AlVCl6 in R-3 / SCAN (remark: doubtful: it includes the strain energy of another functional's geometry) / mixing energy relative to VCl3 and AlCl3 in the R-3c structure: 0.267 meV atom⁻¹